DFT results

LiLa2AuO2Se2 (P-4m2, tetragonal), ε_biax = +0.8% in the (001) plane
functional: r2SCAN meta-GGA
V/N: 19.5 Å³ per atom

BaAg2TiF8 (P2/m, monoclinic), P = 2 GPa
functional: r2SCAN meta-GGA
V/N: 14.9 Å³ per atom

CsInS2 (I4/mcm, tetragonal)
functional: AM05
V/N: 30.6 Å³ per atom

In2GaAlN4 (R3m, rhombohedral)
functional: PBE0+SOC
V/N: 13.1 Å³ per atom